DFT results

Crystal  System  Method  Remark  Result
P42/nmc-phase HfO2 whose cation sites are 3.12% Ba and whose O sites are 1.56% vacant, the vacancies compensating the dopant  epitaxially strained to the (111) plane of the polar phase at 0% biaxial strain, in its own lowest-energy orientation, single Hf31BaO63 SQS  DFT-PBEsol  the same calculation in r2SCAN+rVV10 missed its lab check; the tetragonal cell is distorted, and is tetragonal only on average  mean static relative permittivity at constant strain 31.3; static ε^S33 in the film frame, fourfold axis at ~55° to the film normal 30.8; minimum principal static dielectric constant (clamped, constant strain) 27.0; intermediate principal value of the clamped static dielectric tensor 30.0; highest principal static relative permittivity at constant strain 37.0
P21/c HfO2 with 3.12% of the cations replaced by Lu and 3.12% by Ta  zero stress, one Hf30LuTaO64 special quasirandom structure (SQS)  hybrid DFT (HSE06)  -  mean static relative permittivity at constant strain 17.2; minimum principal static dielectric constant (clamped, constant strain) 14.4; intermediate principal value of the clamped static dielectric tensor 17.7; highest principal static relative permittivity at constant strain 19.5
P21/c monoclinic phase of HfO2 with Ti dopants occupying 12.5% of cation sites  zero stress, one Hf28Ti4O64 special quasirandom structure (SQS)  r²SCAN+rVV10  -  mean static relative permittivity at constant strain 19.8; minimum principal static dielectric constant (clamped, constant strain) 15.4; intermediate principal value of the clamped static dielectric tensor 21.0; highest principal static relative permittivity at constant strain 22.9
monoclinic (P21/c) ZrO2 with Ce on 12.5% of the cation sites  clamped to the polar phase's (001) plane at +2% biaxial strain, in its own lowest orientation, one quasi-random Zr28Ce4O64 cell  r²SCAN+rVV10  not checked against measurements  mean static relative permittivity at constant strain 21.5; out-of-plane static dielectric constant at constant strain, long and twofold axes lying in the film plane 24.0; one third of the trace of the optical dielectric tensor 5.07; minimum principal static dielectric constant (clamped, constant strain) 18.8; intermediate principal value of the clamped static dielectric tensor 21.7; highest principal static relative permittivity at constant strain 24.0
tetragonal (P42/nmc) ZrO2 with La on 18.8% of the cation sites and compensating vacancies on 4.69% of the O sites  stress-free, one quasi-random Zr26La6O61 cell  DFT (r2SCAN)  the same calculation in r2SCAN+rVV10 missed its lab check; the tetragonal cell is distorted, and is tetragonal only on average; nearer to cubic than to tetragonal  mean static relative permittivity at constant strain 32.1; minimum principal static dielectric constant (clamped, constant strain) 28.0; intermediate principal value of the clamped static dielectric tensor 30.8; highest principal static relative permittivity at constant strain 37.6
TiO2/HfO2 superlattice (anatase structure, (001) orientation)  2 and 2 cation planes in turn, stress-free, space group P21/m, the ideal anatase cell's axes a ≤ b, single domain at 0 K and fixed strain  DFT-PBEsol  the same calculation in r2SCAN+rVV10 missed its lab check  ⟨εs⟩ 30.7; ε⊥(ω = 0) normal to the layers 17.3; static dielectric constant along a 52.0; static relative permittivity along the b axis 22.5; static relative permittivity along the c axis 17.5
TiO2 in its anatase form  pseudomorphic (112) layer, biaxial strain ε∥ = -2%, C2/c, indexed on the ideal anatase cell with b ≥ a, one domain, constant-strain conditions at 0 K  DFT-PBEsol  the same calculation in r2SCAN+rVV10 missed its lab check  ⟨εs⟩ 48.1; out-of-plane static dielectric constant 59.7; static dielectric constant along a 57.8; static relative permittivity along the b axis 57.8; static relative permittivity along the c axis 28.6
Ruddlesden-Popper phase Ba2HfO4  coherent (001) film at -2% biaxial strain, one I4/mmm domain, ideal R-P cell axes chosen so that a ≤ b, 0 K, strain held constant  DFT (LDA)  not checked against measurements  ⟨εs⟩ 26.6; out-of-plane static dielectric constant 21.7; static dielectric constant along a 29.0; static relative permittivity along the b axis 29.0; static relative permittivity along the c axis 21.7
P21/c monoclinic phase of ZrO2 with Sn dopants occupying 25% of cation sites  zero stress, one Zr24Sn8O64 special quasirandom structure (SQS)  DFT (LDA)  -  mean static relative permittivity at constant strain 19.9; minimum principal static dielectric constant (clamped, constant strain) 15.8; intermediate principal value of the clamped static dielectric tensor 19.6; highest principal static relative permittivity at constant strain 24.2
P42/nmc-phase ZrO2 whose cation sites are 3.12% Zn and whose O sites are 1.56% vacant, the vacancies compensating the dopant  zero stress, one Zr31ZnO63 special quasirandom structure (SQS)  DFT (r2SCAN)  the same calculation in r2SCAN+rVV10 missed its lab check  mean static relative permittivity at constant strain 53.4; minimum principal static dielectric constant (clamped, constant strain) 18.9; intermediate principal value of the clamped static dielectric tensor 68.1; highest principal static relative permittivity at constant strain 73.3
Sn-doped anatase TiO2 (3 Sn replacing Ti per 8 f.u.)  stress-free P2 structure, one SQS configuration, indexed on the ideal anatase cell with a ≤ b, 0 K single-domain value at constant strain  r²SCAN+rVV10 with PBEsol's Born charges and ε∞  this method missed its lab check  ⟨εs⟩ 34.8; static dielectric constant along a 43.1; static relative permittivity along the b axis 43.1; static relative permittivity along the c axis 18.1
polar orthorhombic ZrO2 (space group 29) with cation-site La at 6.25% and compensating O vacancies on 1.56% of the O sublattice  (001) film, biaxial strain ε = -3%, one quasi-random cation arrangement in a Zr30La2O63 cell  r²SCAN+rVV10  not checked against measurements  mean static relative permittivity at constant strain 24.5; static dielectric constant normal to the film at fixed strain 28.7; one third of the trace of the optical dielectric tensor 5.05; εaa(0) at fixed strain, a being the long axis 20.6; static relative permittivity εr along the b axis at constant strain 24.3; static dielectric constant along the polar c axis at fixed strain 28.7
P42/nmc-phase HfO2 whose cation sites are 12.5% Al and whose O sites are 3.12% vacant, the vacancies compensating the dopant  epitaxially strained to the (001) plane of the polar phase at 0% biaxial strain, in its own lowest-energy orientation, single Hf28Al4O62 SQS  DFT (r2SCAN)  the same calculation in r2SCAN+rVV10 missed its lab check; the tetragonal cell is distorted, and is tetragonal only on average; functionals disagree widely  mean static relative permittivity at constant strain 56.7; static κ normal to the film at fixed strain, in-plane fourfold axis 52.5; minimum principal static dielectric constant (clamped, constant strain) 18.5; intermediate principal value of the clamped static dielectric tensor 25.6; highest principal static relative permittivity at constant strain 126.1
layered Sr-doped Pca2₁ ZrO2, Sr on 6.25% of cation sites filling adjacent cation planes ⊥ b in turn, with compensating vacancies on 3.12% of O sites  relaxed lattice, Zr30Sr2O62 simulation cell  DFT (LDA)  -  mean static relative permittivity at constant strain 24.6; εaa(0) at fixed strain, a being the long axis 21.9; static relative permittivity εr along the b axis at constant strain 25.1; static dielectric constant along the polar c axis at fixed strain 26.8
rutile TiO2 with 4 Ti replaced by Y and 2 oxygen vacancies in a supercell of 8 formula units  minimum-energy configuration among those tried, relaxed to σ = 0, SG P1, ideal rutile axes a ≤ b, one domain, 0 K, constant strain  DFT-PBEsol  the same calculation in r2SCAN+rVV10 missed its lab check; the rutile cell is probably only metastable; undoped rutile TiO2 comes out much too soft  ⟨εs⟩ 17.3; static dielectric constant along a 14.6; static relative permittivity along the b axis 17.3; static relative permittivity along the c axis 19.8
m-Hf0.5Zr0.5O2 (space group P21/c) with substitutional La at 12.5% and Ce at 6.25% of cation sites plus charge-compensating vacancies at 3.12% of O sites  zero stress, one Hf13Zr13La4Ce2O62 special quasirandom structure (SQS)  DFT (LDA)  -  mean static relative permittivity at constant strain 20.3; minimum principal static dielectric constant (clamped, constant strain) 17.8; intermediate principal value of the clamped static dielectric tensor 20.7; highest principal static relative permittivity at constant strain 22.5
Yb-doped monoclinic Hf0.5Zr0.5O2 (P21/c) with Yb on 6.25% of cation sites and charge-compensating vacancies on 1.56% of O sites  zero stress, one Hf15Zr15Yb2O63 special quasirandom structure (SQS)  DFT (LDA)  -  mean static relative permittivity at constant strain 18.1; minimum principal static dielectric constant (clamped, constant strain) 15.1; intermediate principal value of the clamped static dielectric tensor 18.9; highest principal static relative permittivity at constant strain 20.3
P21/c monoclinic phase of HfO2 with Sn dopants occupying 6.25% of cation sites  epitaxially strained to the (001) plane of the polar phase at -2% biaxial strain, in its own lowest-energy orientation, single Hf30Sn2O64 SQS  r²SCAN+rVV10  not checked against measurements  mean static relative permittivity at constant strain 16.5; out-of-plane static dielectric constant (constant strain, long axis parallel to the film normal, twofold axis perpendicular to it) 14.4; one third of the trace of the optical dielectric tensor 4.60; minimum principal static dielectric constant (clamped, constant strain) 13.9; intermediate principal value of the clamped static dielectric tensor 17.3; highest principal static relative permittivity at constant strain 18.3
Pca2₁ HfO2 with 6.25% Ce on the cation sites  (001) film, biaxial strain ε = -3%, one quasi-random cation arrangement in a Hf30Ce2O64 cell  DFT-PBEsol  not checked against measurements  mean static relative permittivity at constant strain 21.5; static dielectric constant normal to the film at fixed strain 23.0; one third of the trace of the optical dielectric tensor 5.34; εaa(0) at fixed strain, a being the long axis 19.0; static relative permittivity εr along the b axis at constant strain 22.6; static dielectric constant along the polar c axis at fixed strain 23.0
anatase TiO2 co-doped with 1 Ca substituting for Ti and 2 interstitial H per 8 formula units  most stable ordering identified (P1), optimized at zero stress, undistorted anatase axes labeled so that a ≤ b, single-domain state at 0 K and fixed strain  DFT (LDA)  the same calculation in r2SCAN+rVV10 missed its lab check  ⟨εs⟩ 29.9; static dielectric constant along a 33.5; static relative permittivity along the b axis 34.6; static relative permittivity along the c axis 21.7
(Nd + Ta)-doped rutile TiO2 (8-f.u. cell, Ti sites substituted with 1 Nd and 1 Ta)  minimum-energy configuration among those tried, relaxed to σ = 0, SG P1, ideal rutile axes a ≤ b, one domain, 0 K, constant strain  DFT-PBEsol  the same calculation in r2SCAN+rVV10 missed its lab check; functionals give different forms of the rutile cell; functionals disagree over twofold along one direction; the cell is polar, so this may be a frozen ferroelectric's response; undoped rutile TiO2 comes out much too soft  ⟨εs⟩ 37.2; static dielectric constant along a 31.7; static relative permittivity along the b axis 31.0; static relative permittivity along the c axis 48.8
tetragonal (P42/nmc) ZrO2 with Y on 12.5% of the cation sites and F on 6.25% of the anion sites  stress-free, one quasi-random Zr28Y4O60F4 cell  r²SCAN+rVV10  this method missed its lab check; the tetragonal cell is distorted, and is tetragonal only on average  mean static relative permittivity at constant strain 45.0; minimum principal static dielectric constant (clamped, constant strain) 20.3; intermediate principal value of the clamped static dielectric tensor 47.9; highest principal static relative permittivity at constant strain 66.9
Si-doped tetragonal Hf0.5Zr0.5O2 (P42/nmc) with 6.25% of the cation sites substituted  epitaxially strained to the (111) plane of the polar phase at +2% biaxial strain, in its own lowest-energy orientation, single Hf15Zr15Si2O64 SQS  DFT (LDA)  the same calculation in r2SCAN+rVV10 missed its lab check; the tetragonal cell is distorted, and is tetragonal only on average  mean static relative permittivity at constant strain 28.3; static ε^S33 in the film frame, fourfold axis at ~55° to the film normal 24.4; minimum principal static dielectric constant (clamped, constant strain) 21.8; intermediate principal value of the clamped static dielectric tensor 28.0; highest principal static relative permittivity at constant strain 35.1
polar orthorhombic HfO2 (space group 29) with cation-site Sr at 3.12% and compensating O vacancies on 1.56% of the O sublattice  zero stress, one Hf31SrO63 special quasirandom structure (SQS)  r²SCAN+rVV10  -  mean static relative permittivity at constant strain 21.0; εaa(0) at fixed strain, a being the long axis 18.9; static relative permittivity εr along the b axis at constant strain 22.2; static dielectric constant along the polar c axis at fixed strain 22.0
monoclinic (P21/c) ZrO2 with In on 6.25% of the cation sites and compensating vacancies on 1.56% of the O sites  clamped to the polar phase's (001) plane at -2% biaxial strain, in its own lowest orientation, one quasi-random Zr30In2O63 cell  DFT-PBEsol  not checked against measurements  mean static relative permittivity at constant strain 19.3; out-of-plane static dielectric constant (constant strain, long axis parallel to the film normal, twofold axis perpendicular to it) 16.5; one third of the trace of the optical dielectric tensor 5.28; minimum principal static dielectric constant (clamped, constant strain) 16.2; intermediate principal value of the clamped static dielectric tensor 20.4; highest principal static relative permittivity at constant strain 21.4
anatase TiO2 with 1 Sc for Ti and 1 interstitial H in 8 formula units  lowest arrangement found, stress-free, space group Cm, the ideal anatase cell's axes a ≤ b, single domain at 0 K and fixed strain  DFT-PBEsol  the same calculation in r2SCAN+rVV10 missed its lab check  ⟨εs⟩ 48.2; static dielectric constant along a 59.8; static relative permittivity along the b axis 59.6; static relative permittivity along the c axis 25.0
P21/c monoclinic phase of Hf0.5Zr0.5O2 with Ti dopants occupying 6.25% of cation sites  epitaxially strained to the (001) plane of the polar phase at -1% biaxial strain, in its own lowest-energy orientation, single Hf15Zr15Ti2O64 SQS  r²SCAN+rVV10  not checked against measurements  mean static relative permittivity at constant strain 19.2; out-of-plane static dielectric constant (constant strain, long axis parallel to the film normal, twofold axis perpendicular to it) 16.0; one third of the trace of the optical dielectric tensor 4.89; minimum principal static dielectric constant (clamped, constant strain) 15.5; intermediate principal value of the clamped static dielectric tensor 20.7; highest principal static relative permittivity at constant strain 21.6
La-doped monoclinic Hf0.5Zr0.5O2 (P21/c) with La on 6.25% of cation sites and charge-compensating vacancies on 1.56% of O sites  epitaxially strained to the (001) plane of the polar phase at 0% biaxial strain, in its own lowest-energy orientation, single Hf15Zr15La2O63 SQS  DFT-PBEsol  not checked against measurements  mean static relative permittivity at constant strain 20.1; out-of-plane static dielectric constant (constant strain, long axis parallel to the film normal, twofold axis perpendicular to it) 17.0; one third of the trace of the optical dielectric tensor 5.14; minimum principal static dielectric constant (clamped, constant strain) 16.7; intermediate principal value of the clamped static dielectric tensor 21.5; highest principal static relative permittivity at constant strain 22.2
P42/nmc-phase HfO2 whose cation sites are 3.12% Ta and whose anion sites are 1.56% N  zero stress, one Hf31TaO63N special quasirandom structure (SQS)  DFT (r2SCAN)  the same calculation in r2SCAN+rVV10 missed its lab check; the tetragonal cell is distorted, and is tetragonal only on average; the cell is held, and may deform if free; functionals disagree widely  mean static relative permittivity at constant strain 28.7; minimum principal static dielectric constant (clamped, constant strain) 17.4; intermediate principal value of the clamped static dielectric tensor 25.8; highest principal static relative permittivity at constant strain 42.8
P42/nmc-phase HfO2 whose cation sites are 6.25% Al and whose O sites are 1.56% vacant, the vacancies compensating the dopant  epitaxially strained to the (001) plane of the polar phase at +2% biaxial strain, in its own lowest-energy orientation, single Hf30Al2O63 SQS  DFT (r2SCAN)  the same calculation in r2SCAN+rVV10 missed its lab check; the tetragonal cell is distorted, and is tetragonal only on average  mean static relative permittivity at constant strain 33.2; static κ normal to the film at fixed strain, in-plane fourfold axis 37.3; minimum principal static dielectric constant (clamped, constant strain) 19.2; intermediate principal value of the clamped static dielectric tensor 36.7; highest principal static relative permittivity at constant strain 43.6
monoclinic (P21/c) Hf0.5Zr0.5O2 with Ca on 3.12% of the cation sites and compensating vacancies on 1.56% of the O sites  clamped to the polar phase's (111) plane at +3% biaxial strain, in its own lowest orientation, one quasi-random Zr16Hf15CaO63 cell  r²SCAN+rVV10  not checked against measurements  mean static relative permittivity at constant strain 19.7; out-of-plane static permittivity at fixed strain, long axis about 55° and twofold axis about 55° from the film normal, with the normal inside the obtuse monoclinic angle 20.2; one third of the trace of the optical dielectric tensor 4.79; minimum principal static dielectric constant (clamped, constant strain) 16.3; intermediate principal value of the clamped static dielectric tensor 20.7; highest principal static relative permittivity at constant strain 22.1
SrTiO3 perovskite  (111) epilayer, in-plane strain -3%, space group C2/m, pseudocubic a ≤ b ≤ c, monodomain, strain clamped, T = 0 K  DFT (LDA)  the same calculation in r2SCAN+rVV10 missed its lab check; functionals disagree over twofold along one direction; omits the quantum motion that keeps real SrTiO3 non-polar  ⟨εs⟩ 149; out-of-plane static dielectric constant 186; static dielectric constant along a 143; static relative permittivity along the b axis 152; static relative permittivity along the c axis 152